Calculated properties

1. PdNi3Ti2HfAs4 [Pm, #6]: DFT (r2SCAN) (remark: may be too low, without LO-TO splitting) frequency of the highest phonon mode 310 cm⁻¹
2. VAlCa2O5 [Cm, #8]: r²SCAN+U frequency of the highest phonon mode 896 cm⁻¹, highest zone-centre LO frequency 889 cm⁻¹, phonon band center 373 cm⁻¹, Debye characteristic temperature from the first moment of the phonon spectrum 716 K, width of the largest phonon bandgap 0 cm⁻¹, zero-point energy correction 69.4 meV/atom
3. testibiopalladite (PdSbTe): DFT (r2SCAN) frequency of the highest phonon mode 171 cm⁻¹, phonon band center 120 cm⁻¹, Debye characteristic temperature from the first moment of the phonon spectrum 230 K, width of the largest phonon bandgap 0 cm⁻¹, zero-point energy correction 22.3 meV/atom, constant-volume specific heat (Cv, 298 K) 0.204 kJ/(kg K)
4. Pt2Sr3O6 [C2/c, #15]: DFT (r2SCAN) frequency of the highest phonon mode 635 cm⁻¹, highest zone-centre LO frequency 634 cm⁻¹, phonon band center 299 cm⁻¹, Debye characteristic temperature from the first moment of the phonon spectrum 574 K, width of the largest phonon bandgap 38 cm⁻¹, zero-point energy correction 55.7 meV/atom
5. VLiRb2O4 [Cmc21, #36]: DFT (r2SCAN) frequency of the highest phonon mode 908 cm⁻¹, highest zone-centre LO frequency 907 cm⁻¹, phonon band center 327 cm⁻¹, Debye characteristic temperature from the first moment of the phonon spectrum 628 K, width of the largest phonon bandgap 246 cm⁻¹, zero-point energy correction 60.9 meV/atom
6. wurtz-kesterite ZnLi2GeSe4: DFT (r2SCAN) frequency of the highest phonon mode 376 cm⁻¹, highest zone-centre LO frequency 376 cm⁻¹, phonon band center 192 cm⁻¹, Debye characteristic temperature from the first moment of the phonon spectrum 369 K, width of the largest phonon bandgap 43 cm⁻¹, zero-point energy correction 35.8 meV/atom
7. ScFeBa2O6 [Fm-3m, #225]: r²SCAN+U frequency of the highest phonon mode 672 cm⁻¹, phonon band center 304 cm⁻¹, Debye characteristic temperature from the first moment of the phonon spectrum 584 K, width of the largest phonon bandgap 91 cm⁻¹, zero-point energy correction 56.6 meV/atom, constant-volume specific heat (Cv, 298 K) 0.434 kJ/(kg K)
8. ZnK4P2 [R-3m, #166]: r²SCAN+rVV10 frequency of the highest phonon mode 449 cm⁻¹, highest zone-centre LO frequency 449 cm⁻¹, phonon band center 136 cm⁻¹, Debye characteristic temperature from the first moment of the phonon spectrum 261 K, width of the largest phonon bandgap 143 cm⁻¹, zero-point energy correction 25.3 meV/atom